Simulation summary

| crystal | space group | system | functional | remark | net magnetic moment of the simulation cell (spin only) [μB] | max. atomic spin moment ms [μB] |
|---|---|---|---|---|---|---|
| zinc-blende CdTe | F-43m | Nb substituting for Cd, 6.25% Nb | DFT-r2SCAN | doubtful: the moment doesn't fit the electron count, so bands are partly filled on this k-mesh | 2.75 | 1.899 |